First-principles data

Compound  Space group  Case  Theory  Remark  Result
cubic Au(110) grown on tetragonal InGaP₂(100) [zincblende (110)]  -  -  r2SCAN+rVV10  -  shortest interatomic distance across the interface 2.35 angstrom; interface dipole Δ 0.418 eV
cubic Au(111) deposited on rhombohedral KNO₃(112̄0)  -  -  r2SCAN+rVV10 with HSE06 band edges  this method failed a lab check: a barrier's change between two metals on one substrate  n-type Schottky barrier height 2.13 eV; p-type Schottky barrier height 2.93 eV
cubic LiI(100)/cubic BaSnO₃(100) heterostructure  -  -  r2SCAN+rVV10 with HSE06 band edges  -  valence band discontinuity ΔEv (positive if higher in LiI) 2.01 eV; conduction band discontinuity ΔEc (positive if higher in LiI) 4.39 eV
monolayer WSi₂N₄ stacked on monolayer HfSe₃  -  -  r2SCAN+rVV10 with HSE06 band edges  this method failed a lab check: barrier for holes  valence band discontinuity ΔEv (positive if higher in HfSe₃) 0.0171 eV
O₆Sc₃Y  Ia3̄, no. 206  -  PBEsol  -  mean atomic volume 12.4 Å3/atom
P6222 NbGe2(10-10) on I-42d CdSnAs2(110)  -  -  r2SCAN+rVV10  -  shortest interatomic distance across the interface 2.44 angstrom; interface dipole Δ -0.861 eV
Fm-3m Ag(100) on Pnma Sn2S3(001)  -  -  r2SCAN+rVV10  -  shortest interatomic distance across the interface 2.43 angstrom; interface dipole Δ -0.404 eV
tetragonal Sn(110) grown on tetragonal In(001), fit 4  -  -  r2SCAN+rVV10  -  ideal work of separation 1.13 J/m^2; shortest interatomic distance across the interface 3.01 angstrom; work function of Sn minus that of In 0.481 eV
cubic ZrN(100) deposited on tetragonal HfSiO₄(101), fit 2  -  -  r2SCAN+rVV10 with HSE06 band edges  this method failed a lab check: a barrier's change between two metals on one substrate  n-type Schottky barrier height 2.64 eV; p-type Schottky barrier height 4.65 eV
TiSi₂(001) (Fddd) grown on cubic RbAu(110)  -  -  r2SCAN+rVV10  -  shortest interatomic distance across the interface 2.57 angstrom; interface dipole Δ 1.30 eV
Rh(001)/ZnO(101̄0)  -  -  r2SCAN+rVV10 with HSE06 band edges  -  n-type Schottky barrier height 0.482 eV
ordered Hf₀.₂₅Ti₀.₇₅  P6₃/mmc, no. 194  -  r²SCAN  -  mean atomic volume 18.6 Å3/atom
orthorhombic Bi₂S₃(100)/tetragonal CuInS₂(110) heterostructure  -  -  r2SCAN+rVV10 with HSE06 band edges  -  valence band discontinuity ΔEv (positive if higher in Bi₂S₃) -0.982 eV; conduction band discontinuity ΔEc (positive if higher in Bi₂S₃) -0.544 eV
Ga electrode on a-HfO₂  -  -  r²SCAN  a learned potential made the glass  work function of the separated electrode 4.23 eV; rigid work of separation 0.761 J/m^2
P63mc CdSe(10-10) on Fm-3m GeTe(111)  -  -  r2SCAN+rVV10  -  ideal work of separation 0.537 J/m^2; shortest interatomic distance across the interface 2.51 angstrom; interface dipole Δ 0.0898 eV
rhombohedral KHoS₂(0001) grown on cubic ZnSe(111)A, fit 2  -  -  r2SCAN+rVV10  -  ideal work of separation 0.344 J/m^2; shortest interatomic distance across the interface 3.20 angstrom; interface dipole Δ -1.74 eV
cubic TiC(100) deposited on cubic ScAuSn(100)  -  -  r2SCAN+rVV10 with HSE06 band edges  this method failed a lab check: a barrier's change between two metals on one substrate  n-type Schottky barrier height 0.361 eV; p-type Schottky barrier height -0.205 eV
GaGe₆Y₂  C2/m, no. 12  no spin  r²SCAN  -  enthalpy of formation -0.40 eV atom⁻¹
junction between AlGaSb (Al fraction 0.875) and InAlAs (In fraction 0.625), pseudomorphic on AlP₀.₁₂₅Sb₀.₈₇₅(001)  -  -  HSE06 + spin-orbit coupling  -  conduction band discontinuity ΔEc (positive if higher in In₀.₆₂₅Al₀.₃₇₅As) -0.860 eV; valence band discontinuity ΔEv (positive if higher in Al₀.₈₇₅Ga₀.₁₂₅Sb) 0.379 eV; calculated band gap Eg of Al₀.₈₇₅Ga₀.₁₂₅Sb 1.34 eV; calculated band gap Eg of In₀.₆₂₅Al₀.₃₇₅As 0.863 eV
Fe(110)/rutile-structured TiO₂(110)  -  -  r2SCAN+rVV10  -  interfacial separation 1.37 angstrom
InTi₆Zn  P6̄m2, no. 187  -  r²SCAN  -  bulk elastic modulus 105 GPa
Mo₉Ni₇P₆  P1̄, no. 2  -  r²SCAN  -  r2SCAN work of adhesion to Zn(0001) 3.22 J/m^2; wetting ratio Wad/2γ with Zn(0001) (r²SCAN) 4.131
tetragonal Ni₃P(101) deposited on orthorhombic AlTaO₄(010)  -  -  r2SCAN+rVV10 with HSE06 band edges  this method failed a lab check: a barrier's change between two metals on one substrate  n-type Schottky barrier height 1.45 eV; p-type Schottky barrier height 3.53 eV
trigonal BaMg₂P₂(0001)/monoclinic Nb₂O₅(100) heterostructure  -  -  r2SCAN+rVV10 with HSE06 band edges  -  valence band discontinuity ΔEv (positive if higher in BaMg₂P₂) 3.32 eV; conduction band discontinuity ΔEc (positive if higher in BaMg₂P₂) 0.972 eV
InSe(0001) (P6₃/mmc) grown on tetragonal NbBO₄(110)  -  -  r2SCAN+rVV10  -  ideal work of separation 0.219 J/m^2; shortest interatomic distance across the interface 3.15 angstrom; interface dipole Δ 0.109 eV
cubic ZnSe(110)/cubic MgSe(100) heterostructure  -  -  r2SCAN+rVV10 with HSE06 band edges  -  valence band discontinuity ΔEv (positive if higher in ZnSe) 0.211 eV; conduction band discontinuity ΔEc (positive if higher in ZnSe) 0.0152 eV
junction between InAlAs (In fraction 0.875) and AlGaSb (Al fraction 0.625), pseudomorphic on AlSb(001)  -  -  HSE06 + spin-orbit coupling  -  conduction band discontinuity ΔEc (positive if higher in Al₀.₆₂₅Ga₀.₃₇₅Sb) 1.24 eV; valence band discontinuity ΔEv (positive if higher in In₀.₈₇₅Al₀.₁₂₅As) -0.303 eV; calculated band gap Eg of In₀.₈₇₅Al₀.₁₂₅As 0.349 eV; calculated band gap Eg of Al₀.₆₂₅Ga₀.₃₇₅Sb 1.29 eV
cubic Nb₃Sn(110) grown on orthorhombic FeP₂(010)  -  -  r2SCAN+rVV10  this method failed a lab check: work of separation  ideal work of separation 4.56 J/m^2
cubic AuZn(110) grown on cubic TaIr₃(110)  -  -  r2SCAN+rVV10  -  ideal work of separation 3.95 J/m^2; shortest interatomic distance across the interface 2.51 angstrom; work function of AuZn minus that of TaIr₃ 0.334 eV
junction between AlGaAs (Al fraction 0.375) and InAlAs (In fraction 0.375), pseudomorphic on In₀.₂Ga₀.₈As(001)  -  -  HSE06 + spin-orbit coupling  -  conduction band discontinuity ΔEc (positive if higher in In₀.₃₇₅Al₀.₆₂₅As) 0.0526 eV; valence band discontinuity ΔEv (positive if higher in Al₀.₃₇₅Ga₀.₆₂₅As) 0.110 eV; calculated band gap Eg of Al₀.₃₇₅Ga₀.₆₂₅As 1.60 eV; calculated band gap Eg of In₀.₃₇₅Al₀.₆₂₅As 1.77 eV
Ibam V6Si5(110) on P63/mmc Zr(0001)  -  -  r2SCAN+rVV10  -  ideal work of separation 4.06 J/m^2; shortest interatomic distance across the interface 2.56 angstrom; work function of V₆Si₅ minus that of Zr 0.623 eV
R-3m Ba2PCl(0001) on R-3c Al2O3(01-12), fit 2  -  -  r2SCAN+rVV10  -  ideal work of separation 0.577 J/m^2; shortest interatomic distance across the interface 2.34 angstrom; interface dipole Δ -0.348 eV